First-principles data

Q: What does LDA on r2SCAN+rVV10 geometries give for a shorted BaTiO₃ FeCAP (P4mm phase, (001) orientation) with SrO-terminated SrRuO₃(001) on both sides (TiO₂-terminated film of 17 cation planes under -1% biaxial strain, cubic perovskite SrRuO₃ electrodes coherently strained to the film, sharp interfaces, monodomain) (remark: the same calculation in r2SCAN+rVV10 missed its lab check; sensitive to spin; a band edge is near the Fermi level in r2SCAN+rVV10, so carriers may spill into the film; includes any change in the interface's bonding)?
A: The n-type SBH difference between polarization states (away from minus toward the electrode) is 0.89 eV.

Task: estimate the HSE06-D3(BJ)//r2SCAN+rVV10 result for the reaction O-H* + Hf(NMe2)4 → O-Hf(NMe2)3* + HNMe2 (first ligand exchange) on GaN(0001), with OH on three in four of the top Ga atoms and H2O on the rest (1.05 nm² surface cell) (remark: not checked against measurements; other bonds change too; the polar slab has an unscreened field).
Answer: E_rxn (separated products vs. separated reactants) -3.00 eV and energy of the adsorbed products relative to the separated reactants, before desorption -2.27 eV

Q: What does ωB97M-V/SMD//B3LYP-D4 give for the combined attack of HF and H₃O⁺ on a Sc(OH)F(H₂O)-OSc(OH)₂(H₂O) cluster representing Sc₂O₃ with Sc–O bond rupture in aqueous medium (3 additional explicit water molecules, 1 M preassociated etchant, incoming ligand binds to the metal first) (remark: this method missed its lab check; the change with temperature is unreliable; the metal has fewer neighbors than in many solids, so may react far more easily than its film; the metal may hold too few waters; ωB97M-V's barriers on metals are below measured ones; forms with a further bridge, which can be much lower, were left out)?
A: The effective activation Gibbs energy at 80 °C (maximum rise above the lowest preceding minimum, reactants included) is 52.9 kJ/mol and the log10 of the per-bond transition state theory rate in s⁻¹ at 80 °C with 1 M preformed etchant complex is 5.0.

Q: What does RPBE ΔSCF on r2SCAN+rVV10 geometries give for an N atom (bonded to H, C and N, and to Ni of the surface) of intact adsorbed benzotriazole on bare, unpassivated NiSi(010) (space group No. 62, Pnma setting, b shortest) (surface concentration Γ = 0.89 nm⁻²) (remark: its lab check passed, but had no case like this; the thin slab distorts; the surface is metastable, as it has a lower form)?
A: The N 1s binding energy (referenced to the Fermi level, calibrated to one measured line) is 400.40 eV.